First-principles data

Crystal & Symmetry & Functional & Incompressibility [GPa] \\
\hline
SrLaBiCl2 & P3m1 & r2SCAN & 41 \\
ScNiSi2 & Cmcm & r2SCAN & 142 \\
Fe3Al2Cr3O12 & R3 & r2SCAN & 232 \\
MnRuAs & P-62m & r2SCAN+rVV10 & 178 \\
LiAlSi2N4 & I-4 & r2SCAN & 203 \\
BaZr(BO3)2 & R-3 & r2SCAN+rVV10 & 102 \\
TaPd & P4/nmm & PBE & 205 \\
CoAu2Ga6 & Immm & r2SCAN & 105 \\